Calculated properties

rev-vdW-DF2 run on MnVNP (space group Cc, #9), biaxially strained by +1.6% in the (001) plane finished: computed band gap = 0.0 eV